DFT results

Calculations on C2H4 adsorbed on the Si-terminated (10-11) surface of hexagonal MoSi2 with r²SCAN+rVV10//rev-vdW-DF2 (remark: the same calculation in rev-vdW-DF2 missed its lab check on binding energies) yield a harmonic free energy of adsorption at 10 Pa (200 °C) of -0.42 eV, a harmonic free energy of adsorption at 10 Pa (300 °C) of -0.16 eV and a harmonic free energy of adsorption at 10 Pa (400 °C) of 0.09 eV.

With rev-vdW-DF2, we obtain for CO2 adsorbed on the Ru(0001) surface (remark: this method missed its lab check on binding energies) a harmonic free energy of adsorption at 10 Pa (200 °C) of 0.64 eV, a harmonic free energy of adsorption at 10 Pa (300 °C) of 0.88 eV and a harmonic free energy of adsorption at 10 Pa (400 °C) of 1.12 eV.

Calculations on AlF adsorbed on the Mo(321) surface with r²SCAN+rVV10//rev-vdW-DF2 (remark: the same calculation in rev-vdW-DF2 missed its lab check on binding energies) yield a harmonic free energy of adsorption at 10 Pa (200 °C) of -2.44 eV, a harmonic free energy of adsorption at 10 Pa (300 °C) of -2.21 eV and a harmonic free energy of adsorption at 10 Pa (400 °C) of -1.99 eV.

With optB88-vdW//rev-vdW-DF2, we obtain for CH3F* on Si-terminated C54-TiSi2(111) (remark: the same calculation in rev-vdW-DF2 missed its lab check on binding energies) a harmonic free energy of adsorption at 10 Pa (200 °C) of 0.72 eV, a harmonic free energy of adsorption at 10 Pa (300 °C) of 0.91 eV and a harmonic free energy of adsorption at 10 Pa (400 °C) of 1.09 eV.

With optB88-vdW//rev-vdW-DF2, we obtain for surface-bound cyclohexa-1,3-diene on the (111) facet of Rh (chd: 1,3-cyclohexadiene) (remark: the same calculation in rev-vdW-DF2 missed its lab check on binding energies) a harmonic free energy of adsorption at 10 Pa (200 °C) of -0.95 eV, a harmonic free energy of adsorption at 10 Pa (300 °C) of -0.66 eV and a harmonic free energy of adsorption at 10 Pa (400 °C) of -0.37 eV.

With r²SCAN+rVV10//rev-vdW-DF2, we obtain for BH2F adsorbed on the Ir(211) surface (remark: the same calculation in rev-vdW-DF2 missed its lab check on binding energies; a bond is so stretched that an adsorbate may be little more than its pieces; some starts fell apart, so it may be short-lived) a harmonic free energy of adsorption at 10 Pa (200 °C) of -0.49 eV, a harmonic free energy of adsorption at 10 Pa (300 °C) of -0.24 eV and a harmonic free energy of adsorption at 10 Pa (400 °C) of 0.00 eV.